We ran r2SCAN on La-doped wurtzite Al0.67Sc0.33N with La on 8.33% of cation sites ((0001) film, in-plane biaxial strain +2%, a single quasi-random Al28Sc16La4N48 configuration) (remark: not checked against measurements) and found that its ε11^S (static, ⊥ c) is 11.55 and its static relative permittivity εr along c at constant strain is 16.60.
We ran HSE06 on wurtzite AlN co-doped with Ca on 2.08% of cation sites and O on 2.08% of anion sites (zero pressure, one Al47CaN47O SQS) and found that its ε11^S (static, ⊥ c) is 7.78 and its static relative permittivity εr along c at constant strain is 9.32.
We ran r²SCAN+rVV10 on wurtzite AlN co-doped with Zn (16.7% of cation sites) and Ti (16.7% of cation sites) ((0001) film, in-plane biaxial strain -2%, a single quasi-random Al32Zn8Ti8N48 configuration) (remark: not checked against measurements) and found that its ε11^S (static, ⊥ c) is 9.63 and its static relative permittivity εr along c at constant strain is 11.46.
When wurtzite AlN with Mg on 8.33% of the cation sites and Ta on 4.17% of the cation sites (stress-free, one quasi-random Al42Mg4Ta2N48 cell) is calculated with r2SCAN, the ε11^S (static, ⊥ c) is 8.14 and the static relative permittivity εr along c at constant strain is 9.81.